Relaxed structures from a DFT study of these cases:
- the reaction AlCl3* + pyridine(g) → AlCl3(py)* (py = pyridine) at a top Al atom (originally bonded to 3 O) on bare α-Al2O3(0001)
- the reaction AlCl3(py)* + 3 H* (on O) → Al vacancy holding 3 H + AlCl3(py)(g) (py = pyridine) at a top Al atom (originally bonded to 3 O) on bare α-Al2O3(0001)
- the reaction Al* + 3 HCl(g) + pyridine(g) → Al vacancy holding 3 H + AlCl3(py)(g) (py = pyridine) at a top Al atom (originally bonded to 3 O) on bare α-Al2O3(0001)
- the etch reaction 1/2 Al2O3(s) + 3 HCl(g) + pyridine(g) → AlCl3(py)(g) + 1.5 H2O(g) (py = pyridine) of bulk Al2O3 (R-3c)
- a top Al atom (originally bonded to 3 O) carrying 3 Cl (the surface has 3 H on its O atoms) on bare α-Al2O3(0001)
- a top Al atom (originally bonded to 3 O) carrying 3 Cl and 1 py (the surface has 3 H on its O atoms; py = pyridine) on bare α-Al2O3(0001)

They can include metastable forms and reference structures, such as a clean host or a free molecule. Learned potentials proposed many of the starting structures, and made any amorphous part.

A slab (Al56C5Cl3H8NO84), relaxed in r2SCAN+rVV10 with the first 35 atoms held:
157
Lattice="12.5758 0 0 -6.2879 10.891 0 0 0 27.5" pbc="T T F"
Al 0.001 0 6
Al 8.085 1.556 6
Al 3.594 3.112 6
Al -0.897 4.668 6
Al 7.187 6.224 6
Al 2.696 7.78 6
Al -1.796 9.335 6
O 11.002 0.59 6.137
O 1.299 1.069 6.137
O 3.871 1.453 6.137
O 6.511 2.146 6.137
O 9.383 2.625 6.137
O -0.621 3.009 6.137
O 2.019 3.702 6.137
O 4.892 4.181 6.137
O 7.464 4.565 6.137
O -2.472 5.258 6.137
O 0.401 5.737 6.137
O 2.972 6.121 6.137
O 5.612 6.814 6.137
O -4.091 7.293 6.137
O -1.519 7.677 6.137
O 1.121 8.369 6.137
O 3.994 8.848 6.137
O 6.565 9.233 6.137
O -3.37 9.925 6.137
O -0.498 10.404 6.137
O 2.074 10.789 6.137
Al 5.391 1.038 7.002
Al 0.899 2.594 7.002
Al 8.984 4.149 7.002
Al 4.492 5.705 7.002
Al 0.001 7.261 7.002
Al -4.491 8.817 7.002
Al 3.594 10.373 7.002
Al 2.698 0.514 7.284
Al 10.775 2.075 7.279
Al 6.289 3.63 7.286
Al 1.802 5.191 7.285
Al -2.694 6.744 7.281
Al 5.387 8.297 7.283
Al 0.898 9.854 7.285
O 4.269 0.072 8.285
O 6.793 0.563 8.282
O 9.595 0.931 8.273
O -0.212 1.611 8.284
O 2.304 2.113 8.293
O 5.1 2.486 8.286
O 7.88 3.177 8.272
O 10.406 3.668 8.295
O 0.61 4.04 8.28
O 3.374 4.713 8.309
O 5.887 5.223 8.284
O 8.712 5.608 8.272
O -1.11 6.289 8.275
O 1.4 6.782 8.274
O 4.199 7.152 8.276
O 6.972 7.854 8.274
O -3.091 8.349 8.275
O -0.289 8.71 8.272
O 2.474 9.394 8.281
O 4.987 9.89 8.277
O -4.79 10.287 8.296
Al 8.091 1.562 9.165
Al 3.608 3.091 9.208
Al -0.887 4.695 9.183
Al 7.195 6.241 9.159
Al 2.69 7.769 9.176
Al -1.795 9.34 9.168
Al 6.258 10.875 9.191
Al 0.899 2.59 9.496
Al 5.398 1.027 9.619
Al 9.017 4.15 9.606
Al 4.485 5.709 9.611
Al -0.001 7.268 9.585
Al -4.491 8.827 9.591
Al 3.57 10.361 9.582
O 7.496 4.814 10.403
O 5.798 6.707 10.45
O -0.687 10.281 10.443
O 8.356 0.111 10.473
O 11.152 0.463 10.469
O 1.104 1.049 10.545
O 3.924 1.68 10.546
O 6.68 2.075 10.457
O 9.184 2.517 10.464
O -0.558 3.175 10.523
O 2.137 3.546 10.524
O 4.71 4.027 10.506
O -2.257 5.128 10.477
O 0.219 5.646 10.47
O 2.962 6.322 10.462
O 8.302 7.21 10.473
O -1.515 7.876 10.473
O 1.284 8.253 10.482
O 3.799 8.749 10.47
O 6.568 9.457 10.486
O -3.207 9.825 10.471
Al 6.368 3.724 11.28
Al 2.72 0.507 11.531
Al 10.719 2.052 11.46
Al 1.808 5.193 11.499
Al -2.695 6.729 11.473
Al 5.377 8.274 11.474
Al 0.873 9.872 11.466
Al -1.806 9.329 11.736
Al 8.046 1.57 11.758
Al -0.909 4.697 11.782
Al 7.179 6.2 11.754
Al 2.695 7.774 11.755
Al 6.256 10.88 11.804
Al 3.633 3.067 11.855
Al 0.869 2.576 12.128
O 7.591 3.119 12.524
O 6.01 5.063 12.525
O 6.9 0.476 12.569
O 9.558 1.147 12.642
O -0.444 1.547 12.591
O 2.424 1.997 12.605
O 10.481 3.578 12.582
O 0.619 4.226 12.596
O 3.236 4.638 12.595
O 8.712 5.794 12.586
O -1.29 6.209 12.638
O 1.578 6.67 12.641
O 4.213 7.347 12.588
O 6.78 7.719 12.627
O -2.925 8.215 12.609
O -0.291 8.936 12.627
O 2.271 9.305 12.614
O 5.135 9.769 12.635
O -4.787 10.453 12.631
O -2.198 10.836 12.598
H 8.957 4.864 12.697
Al 0.006 7.28 12.766
Al -4.499 8.796 12.773
Al 3.563 10.375 12.769
Al 4.501 5.731 13.039
O 4.94 2.581 13.231
Al 5.382 0.815 13.278
H 7.499 3.312 13.461
H 10.664 3.267 13.471
H 2.306 3.826 14.361
Al 5.012 3.139 14.917
Cl 4.563 5.438 15.248
C 2.197 3.271 15.286
H 0.081 3.414 15.314
Cl 5.391 0.562 15.448
C 0.951 3.049 15.842
Cl 6.971 3.373 15.758
N 3.324 2.817 15.87
C 3.239 2.171 17.048
C 0.861 2.373 17.047
H 4.17 1.83 17.476
H -0.104 2.188 17.503
C 2.028 1.943 17.667
H 2.007 1.424 18.615

A slab (Al56C5Cl3H8NO84), relaxed in r2SCAN+rVV10 with the first 35 atoms held:
157
Lattice="12.5758 0 0 -6.2879 10.891 0 0 0 27.5" pbc="T T F"
Al 0.001 0 6
Al 8.085 1.556 6
Al 3.594 3.112 6
Al -0.897 4.668 6
Al 7.187 6.224 6
Al 2.696 7.78 6
Al -1.796 9.335 6
O 11.002 0.59 6.137
O 1.299 1.069 6.137
O 3.871 1.453 6.137
O 6.511 2.146 6.137
O 9.383 2.625 6.137
O -0.621 3.009 6.137
O 2.019 3.702 6.137
O 4.892 4.181 6.137
O 7.464 4.565 6.137
O -2.472 5.258 6.137
O 0.401 5.737 6.137
O 2.972 6.121 6.137
O 5.612 6.814 6.137
O -4.091 7.293 6.137
O -1.519 7.677 6.137
O 1.121 8.369 6.137
O 3.994 8.848 6.137
O 6.565 9.233 6.137
O -3.37 9.925 6.137
O -0.498 10.404 6.137
O 2.074 10.789 6.137
Al 5.391 1.038 7.002
Al 0.899 2.594 7.002
Al 8.984 4.149 7.002
Al 4.492 5.705 7.002
Al 0.001 7.261 7.002
Al -4.491 8.817 7.002
Al 3.594 10.373 7.002
Al 2.698 0.513 7.284
Al 10.775 2.075 7.28
Al 6.289 3.63 7.286
Al 1.802 5.191 7.285
Al -2.694 6.744 7.282
Al 5.387 8.297 7.283
Al 0.897 9.855 7.285
O 4.269 0.072 8.284
O 6.793 0.564 8.281
O 9.595 0.932 8.273
O -0.212 1.612 8.284
O 2.304 2.113 8.293
O 5.1 2.487 8.286
O 7.88 3.178 8.273
O 10.407 3.668 8.295
O 0.61 4.041 8.28
O 3.375 4.712 8.311
O 5.887 5.223 8.286
O 8.712 5.608 8.273
O -1.11 6.289 8.275
O 1.401 6.781 8.274
O 4.199 7.151 8.277
O 6.971 7.853 8.275
O -3.092 8.349 8.275
O -0.289 8.709 8.271
O 2.474 9.394 8.279
O 4.987 9.891 8.277
O -4.791 10.287 8.296
Al 8.091 1.562 9.165
Al 3.608 3.089 9.208
Al -0.886 4.695 9.184
Al 7.195 6.241 9.16
Al 2.69 7.771 9.174
Al -1.795 9.339 9.168
Al 6.258 10.876 9.191
Al 0.9 2.591 9.495
Al 5.398 1.026 9.621
Al 9.018 4.15 9.606
Al 4.485 5.707 9.609
Al -0.002 7.268 9.586
Al -4.491 8.827 9.592
Al 3.569 10.363 9.581
O 7.495 4.814 10.407
O -0.687 10.28 10.439
O 8.356 0.112 10.471
O 11.152 0.464 10.47
O 1.103 1.05 10.546
O 3.922 1.682 10.542
O 6.681 2.076 10.454
O 9.184 2.518 10.465
O -0.557 3.175 10.525
O 2.137 3.546 10.526
O 4.711 4.028 10.511
O -2.257 5.128 10.477
O 0.22 5.646 10.47
O 2.965 6.319 10.466
O 5.797 6.704 10.456
O 8.301 7.209 10.474
O -1.517 7.876 10.47
O 1.286 8.254 10.479
O 3.799 8.75 10.465
O 6.568 9.457 10.486
O -3.208 9.825 10.47
Al 6.371 3.72 11.279
Al 2.723 0.505 11.533
Al 10.718 2.053 11.462
Al 1.808 5.192 11.501
Al -2.693 6.731 11.473
Al 5.378 8.28 11.47
Al 0.87 9.876 11.466
Al 2.69 7.779 11.749
Al -1.806 9.331 11.736
Al 8.042 1.567 11.758
Al -0.908 4.699 11.782
Al 7.181 6.199 11.756
Al 6.256 10.883 11.806
Al 3.638 3.057 11.857
Al 0.869 2.576 12.12
O 7.595 3.12 12.524
O 6.01 5.058 12.537
O 6.894 0.478 12.566
O 9.557 1.148 12.643
O -0.443 1.549 12.593
O 2.423 1.996 12.604
O 10.482 3.58 12.582
O 0.622 4.225 12.596
O 3.242 4.629 12.606
O 8.713 5.794 12.588
O -1.289 6.211 12.638
O 1.581 6.671 12.642
O 4.21 7.36 12.584
O 6.78 7.719 12.628
O -2.926 8.216 12.608
O -0.289 8.933 12.622
O 2.271 9.307 12.61
O 5.134 9.772 12.636
O -4.787 10.453 12.634
O -2.193 10.84 12.591
H 8.959 4.864 12.697
Al 0.008 7.28 12.779
Al -4.499 8.796 12.777
Al 3.561 10.377 12.771
Al 4.496 5.745 13.012
O 4.945 2.564 13.24
Al 5.387 0.784 13.327
H 7.503 3.295 13.463
H 10.669 3.275 13.473
H 2.27 3.761 14.382
Al 5.005 3.263 14.86
Cl 4.567 5.491 15.239
H 0.098 3.103 15.339
C 2.22 3.167 15.288
Cl 5.419 0.345 15.443
C 1.007 2.809 15.845
N 3.391 2.798 15.847
Cl 6.928 3.29 15.772
C 0.997 2.083 17.024
C 3.383 2.114 17.006
H 4.35 1.854 17.413
H 0.059 1.785 17.478
C 2.206 1.751 17.625
H 2.244 1.201 18.556
